DFT results

| Compound | Symmetry | Case | Method | Electron affinity [eV] | observed |
|---|---|---|---|---|---|
| Cu2Fe2Ge4O13 (0 1 0) | P21/m | outermost layer a half layer of Cu, subsurface Fe, 4 O, Ge4O5, 4 O, Fe, 2 Cu and Fe, from the bulk band edges | r2SCAN+U | 5.4 | - |
| alpha-TeO2 | P41212 | (101) surface, ending in Te over O, from the bulk band edges | HSE06 | 2.8 | - |
| RbCuO2 (rubidium copper oxide) | Cmcm | (0 1 0)-oriented surface, outermost layer Rb, subsurface 2 O, from the bulk band edges | HSE06 | 1.4 | - |
| AgGaGeSe4 | I-4 | (100) surface, ending in half a plane of Se over half a plane of Se and AgGaGe, from the bulk band edges | r2SCAN+rVV10 | 4.8 | - |
| SnS (tin sulfide) | Cmcm | (0 0 1)-oriented surface, outermost layer a half layer of SnS, subsurface SnS, from the bulk band edges | HSE06 | 4.1 | SnS (Pnma): electron affinity = 3.65 eV (single crystal, 300 K, XPS and IPES) |
| BaSnS3 (barium tin sulfide) | Pnma | (0 0 1)-oriented surface, outermost layer a half layer of S, subsurface Sn, S, Ba, S, S, Ba, S, Sn and 2 S, from the bulk band edges | r2SCAN+rVV10 | 5.1 | - |
| CoC8O4F4·4H2O (1 0 1) | P-1 | outermost layer H (out of OH), subsurface O (out of OH) and H, from the bulk band edges | r2SCAN+U+rVV10 | 2.8 | - |
| SrTi(PO4)2 | C2/m | (100) surface, ending in O over O, from the bulk band edges | HSE06 | 6.2 | - |
| Ba3F3N (0 0 1) | P21/m | outermost layer F, subsurface Ba, from the bulk band edges | HSE06 | 0.0 | - |
| WSe2 (tungsten selenide) | P63mc | (0001)-oriented surface, outermost layer Se, subsurface W, Se and Se, from the bulk band edges | r2SCAN+rVV10 | 4.0 | WSe2 (P63/mmc): electron affinity = 4 eV (n-type) |
| CuInSiTe4 (1 1 0) | I-4 | outermost layer Te, subsurface Si, from the bulk band edges | HSE06 | 3.8 | - |
| Ru2Si3 (ruthenium silicide) | Pbcn | (1 1 0)-oriented surface, outermost layer Si, subsurface Si and Si, from the bulk band edges | HSE06 | 3.9 | - |
| AgCuAl2Te4 (silver copper aluminum telluride) | I-4 | (1 0 2)-oriented surface, outermost layer Te, subsurface AgCuAl2Te3, from the bulk band edges | r2SCAN+rVV10 | 3.5 | - |
| Zr-Ni-Ga-Bi compound Zr2Ni2GaBi | I-42d | (1 0 1)-oriented surface, outermost layer ZrBi, subsurface Ni and ZrGa, from the bulk band edges | r²SCAN | 3.7 | - |
| HIO3 (1 0 0) | P212121 | outermost layer O, subsurface H, I and O, from the bulk band edges | HSE06 | 3.1 | - |
| M'-type GdO4Ta (1 1 -1) | - | outermost layer O, subsurface 2 O, from the bulk band edges | HSE06 | 2.5 | - |